AgGeSb (space group P213) by DFT (PBEsol) (remark: doubtful) -> density of states within about 0.4 eV of the Fermi energy 0.498 states/eV per atom
Ru2NiAl3 (space group P4/mmm) by HSE06 hybrid DFT -> density of states within about 0.4 eV of the Fermi energy 0.347 states/eV per atom